{"formula": "(100)-oriented UAsTe surface", "sg": "No. 129", "case": "8.1 Å slab", "xc": "GGA-PBEsol", "DOS near EF (about ±0.2 eV) [states/eV per atom]": 2.386, "spin polarization near EF [%]": 99.27, "highest spin magnetic moment among all atomic sites [μB]": 1.922}
{"formula": "Mn4Fe2Pt2PdNi", "sg": "No. 107", "xc": "r²SCAN", "enthalpy of formation [eV atom⁻¹]": -0.33}